Simulation summary

With r²SCAN, we obtain for BaMnO6Os [P312, trigonal] (ferromagnetic alignment) a largest atomic spin magnetic moment of 2.587 μ_B.
With r²SCAN, we obtain for BaIrK2O4 [I-4m2, tetragonal] ((001) biaxial strain, ε = +2%) a largest atomic spin magnetic moment of 1.672 μ_B, an energy relative to the unstrained structure of 7.340 meV atom⁻¹ and an average in-plane stress (tensile positive) of 3.432 GPa.